First-principles data

Q: What does optB88-vdW//r2SCAN+rVV10 give for the reaction O-H* + HfCp(NMe2)3 → O-Hf(C5H5)(NMe2)2* + HNMe2 (HfCp(NMe2)3 = (cyclopentadienyl)tris(dimethylamido)hafnium) at a full inhibitor layer of 1,2,4-triazole (bound by triazole + OH* → C2H2N3* + H2O; 3.4 per nm²), less one molecule per cell, on amorphous SiO2 surface bearing 4.1 OH groups per nm² (in-plane cell area 1.45 nm²) (remark: not checked against measurements; from a constrained structure, not a true saddle; one patch of a glass that a learned potential made; the slab has a lower form)?
A: The apparent barrier (transition state vs. separated reactants) is -0.81 eV, the ETS − EIS, with the adsorbed state as initial state (IS) is 0.37 eV and the transition-state destabilization by the inhibitor (positive if raised), inhibited minus uninhibited surface at their respective best sites is 1.09 eV.

Q: What does r2SCAN+rVV10 give for the reaction Ru(dmpd)2 → C14H21Ru* + H* (by C-H scission; Ru(dmpd)2 = bis(2,4-dimethylpentadienyl)ruthenium) at a full inhibitor layer of aniline (bound by aniline → C6H6N* + ½ H2; 1.9 per nm²) on bare Ru(0001) (1.57 nm² cell) (remark: not checked against measurements)?
A: The apparent barrier (transition state vs. separated reactants) is 0.02 eV, the ETS − EIS, with the adsorbed state as initial state (IS) is 1.14 eV, the transition-state destabilization by the inhibitor (positive if raised), inhibited minus uninhibited surface at their respective best sites is 3.67 eV and the reaction energy with the products still adsorbed, referenced to the separated reactants is -0.87 eV.

Q: What does HSE06-D3(BJ)//r2SCAN+rVV10 give for the reaction N-H* + Ru(cymene)(chd) → N-Ru(cymene)(chd·H)* (Ru(cymene)(chd) = (1,3-cyclohexadiene)(p-cymene)ruthenium) at a full inhibitor layer of acetic acid (bound by AcOH + NH2* → C2H3O2* + NH3; 4.3 per nm²), less one molecule per cell, on a-Si3N4 slab terminated by NH2 (4.3 nm⁻²) and NH (4.3 nm⁻²) (in-plane cell area 1.16 nm²) (remark: not checked against measurements; a spectator ligand has slipped on or left its metal; an unconfirmed saddle; its edge-sharing tetrahedra may be unusually reactive; one patch of a glass that a learned potential made; the slab has a lower form)?
A: The apparent barrier (transition state vs. separated reactants) is 1.50 eV, the ETS − EIS, with the adsorbed state as initial state (IS) is 2.54 eV and the transition-state destabilization by the inhibitor (positive if raised), inhibited minus uninhibited surface at their respective best sites is 0.86 eV.

Q: What does optB88-vdW//r2SCAN+rVV10 give for the reaction MoF6 → MoF5* + F* at a full inhibitor layer of pyridine (bound by pyridine → C5H4N* + ½ H2; 4.7 per nm²) on bare W(110) (1.48 nm² cell) (remark: not checked against measurements; from a constrained structure, not a true saddle; other bonds change too; the inhibitors move aside, over an unknown barrier; the top may be a constrained point on the way into the layer)?
A: The apparent barrier (transition state vs. separated reactants) is -0.56 eV and the transition-state destabilization by the inhibitor (positive if raised), inhibited minus uninhibited surface at their respective best sites is 2.15 eV.